Formula & Symmetry & Case & Functional & Remark & Smallest-magnitude principal value of the ¹¹⁹Sn hyperfine tensor [MHz] & Intermediate-magnitude principal value of the ¹¹⁹Sn hyperfine tensor [MHz] & tin-119 hyperfine tensor eigenvalue with the largest absolute value [MHz] \\
\hline
rutile tin(IV) oxide & P4$_2$/mnm, no. 136 & Ga atom occupying a Sn lattice site paired with a missing O atom, charge +2, spin 1/2, about Cs symmetry, nucleus: Sn with 6 O at 2.04 to 2.08 Å, 4.7 Å from the atom with the most spin & HSE06 & the isotropic part lacks core polarization & 10.3 & 10.3 & 11.3 \\